First-principles data

We ran MACE-MPA-0 (machine-learned potential) on tetragonal BaTiPN (space group P4/nmm) and found that its energy of mixing from BaTiN2 and BaTiP2 in the P4/nmm structure is 117.7 meV/atom.